| Crystal | System | Method | d_NN(Y–O) at q = +1 [Å] | Yttrium displacement from the lattice site in the +1 charge state [Å] | d_NN(Y–O) at q = -1 [Å] | Yttrium displacement from the lattice site in the -1 charge state [Å] |
|---|---|---|---|---|---|---|
| rhombohedral BaTiO₃ | substitutional yttrium impurity at the titanium site (Y(Ti)) | DFT (r2SCAN) | 2.16 | 0.15 | 2.18 | 0.11 |